{"compound": "hexagonal Ti₄InBiN₂", "space_group": "P-6m2, #187", "method": "PET-OMAD-S (machine-learned potential)", "V/N [A^3/atom]": 15}
{"compound": "trigonal ordered CsRbK₀.₅Na₀.₅As", "space_group": "P3m1, #156", "method": "PET-OMat-S (machine-learned potential)", "V/N [A^3/atom]": 42}